DFT results

1. CaAu2 in Imma, (011)-oriented single crystal, current in the (011) plane at 90° to [100], completely diffuse boundary scattering at the surfaces: r2SCAN + a Boltzmann size-effect model (remark: not checked against measurements; its bulk resistivity comes from a calculation that missed its lab check) square-wire resistivity at 295 K (5 nm wide) 48.8 μΩ cm, square-wire resistivity at 295 K (10 nm wide) 32.1 μΩ cm, square-wire resistivity at 295 K (20 nm wide) 23.1 μΩ cm
2. TiRuP in P-62m, (10-10) top surface, current in that plane and perpendicular to [0001], single crystal with fully diffuse surfaces: RPBE + a Boltzmann size-effect model (remark: not checked against measurements; its bulk resistivity comes from a calculation that missed its lab check; the phonons aren't converged; the lattice has imaginary phonons at 295 K in one or more functionals; the mean free path is too short for Boltzmann transport to be reliable) square-wire resistivity at 295 K (5 nm wide) 863 μΩ cm, square-wire resistivity at 295 K (10 nm wide) 831 μΩ cm, square-wire resistivity at 295 K (20 nm wide) 815 μΩ cm